DFT results

Task: estimate the r2SCAN+U result for Li3Ni(CO3)(PO4) in P21/m.
Answer: formation enthalpy -2.2 eV/atom

Task: estimate the r2SCAN result for Ni₃MoTe₄ in P4̄3m.
Answer: formation enthalpy -0.2 eV/atom

Task: estimate the r2SCAN+rVV10 result for KCdScBr6 in P-31c.
Answer: formation enthalpy -1.6 eV/atom

Task: estimate the r2SCAN result for HfPd₂Si₂ in I4/mmm.
Answer: formation enthalpy -0.7 eV/atom

Task: estimate the r2SCAN result for Y₂NbCo₂ in Immm.
Answer: formation enthalpy 0.0 eV/atom

Task: estimate the r2SCAN result for Na4GaRh3S8 in R-3m.
Answer: formation enthalpy -1.0 eV/atom

Q: What does r2SCAN give for Cu₃Au₄Ga in Cmmm?
A: The formation enthalpy is 0.0 eV/atom.

Task: estimate the r2SCAN result for Fr2Pt3O8 in C2/m.
Answer: formation enthalpy -0.9 eV/atom

Q: What does r2SCAN give for Cr₄InGeN₂ in P6̄m2?
A: The formation enthalpy is -0.3 eV/atom.

Task: estimate the r2SCAN result for Sc₆PtGa₅ in Cmmm.
Answer: formation enthalpy -0.7 eV/atom

Task: estimate the r2SCAN result for LaCo₂Ni in R3m.
Answer: formation enthalpy -0.1 eV/atom

Q: What does r2SCAN give for LaRuIr₂Ga₄ in R3̄m?
A: The formation enthalpy is -0.6 eV/atom.

Q: What does r2SCAN+U give for BaV3(BO3)4 in P1?
A: The formation enthalpy is -2.7 eV/atom.

Task: estimate the r2SCAN result for Sc4Pd2AgZn in R-3m.
Answer: formation enthalpy -0.6 eV/atom

Task: estimate the r2SCAN+rVV10 result for KGaPu2Cl8 in P2/m.
Answer: formation enthalpy -2.2 eV/atom

Task: estimate the r2SCAN+rVV10 result for K₃TlTh₂S₆ in C2/m.
Answer: formation enthalpy -1.8 eV/atom

Task: estimate the r2SCAN+rVV10 result for Tl₃OI in P6₃/mmc.
Answer: formation enthalpy -0.7 eV/atom

Q: What does r2SCAN give for YCu4ZnGa2 in R-3m?
A: The formation enthalpy is -0.2 eV/atom.

Task: estimate the r2SCAN result for Na₂Cu₂B₁₂O₂₁ in C2/c.
Answer: formation enthalpy -2.4 eV/atom

Task: estimate the r2SCAN+rVV10 result for Cu₂GeTe₃ in Cc.
Answer: formation enthalpy -0.1 eV/atom
Measurements on Cu2GeTe3 (phase not stated) find a formation enthalpy of -92 kJ/mol, or -0.159 eV/atom (298 K, EMF).

Task: estimate the r2SCAN result for Na2YbGeO4 in I-42m.
Answer: formation enthalpy -2.2 eV/atom

Task: estimate the r2SCAN result for Zn₄B₆O₁₂S in I4̄3m.
Answer: formation enthalpy -2.3 eV/atom

Task: estimate the r2SCAN result for Ti₂Fe₂IrPtAl₂ in P4̄m2.
Answer: formation enthalpy -0.8 eV/atom

Task: estimate the r2SCAN+U+rVV10 result for KCuFeCl₅ in C2/c.
Answer: formation enthalpy -1.3 eV/atom